First-principles data

crystal, space group, case, functional, result
Mg₅Pt₂, C2/c, "(001)-oriented surface, d_slab = 7.5 Å", r²SCAN, density of states within about 0.2 eV of the Fermi level 0.386 states/eV per atom
Mg₂CdZn₄O₇, R3m, -, r²SCAN, lattice constant a 3.257 Å; lattice constant c 56.56 Å